First-principles data

| Compound | Symmetry | Theory | Lowest zone-centre optic mode frequency (negative when imaginary) [cm⁻¹] |
|---|---|---|---|
| AlGa4AgSe8 | P-42m | MACE-MPA-0+D3(BJ) (machine-learned potential) | 39.97 |